Q: What does r2SCAN meta-GGA give for Rb2ZnCdOSe2 (space group Cm)?
A: The mean distance from Cd to its nearest neighbour is 2.120 Å and the mean distance from Zn to its nearest neighbour is 1.879 Å.